Simulation summary

A neutral Au interstitial in CaPd4Au8 in C2/m (26-atom cell) was studied in DFT (r2SCAN), where its electronic DOS in a window of about ±0.4 eV centered on the Fermi energy equals 0.350 states/eV per atom.
Within r²SCAN+D3(BJ), a $\mathrm{Ag_{Cu}}$ center in CuC$_{4}$NH$_{3}$I in P$\bar{1}$ (1 in 4) is found to have an energy of substitution of 0.10 eV.
K$_{2}$AuSb in Cmcm was studied in DFT (r2SCAN), where its calculated largest energy gap near the Fermi level equals 1.208 eV and its calculated occupied-unoccupied gap equals 1.208 eV.
A $\mathrm{H_{i}}^{0}$ center in Y$_{3}$InO in P6$_{3}$/mmc (30-atom cell, from the pure elements) was studied in SevenNet-0 (machine-learned potential), where its E$_{form}$ equals -0.96 eV.
MnGaIn in Amm2 was studied in DFT (r2SCAN), where its net magnetization equals 1.06 Bohr magnetons per atom.
Rh$_{5}$PtAl$_{6}$ in Cmmm was studied in vdW-DF, where its electronic DOS in a window of about ±0.4 eV centered on the Fermi energy equals 0.326 states/eV per atom.
Within r²SCAN+SOC, LaRuPdSi$_{2}$(100) surface in I$\bar{4}$m2 (8.2 Å film) is found to have a calculated VBM–CBM gap of 0.00 eV.
A $\mathrm{Va_{Te}}^{0}$ center in HgCdSeTe in R3m (28-atom cell, from the pure elements) was studied in DFT-PBEsol, where its E$_{form}$ equals 1.74 eV.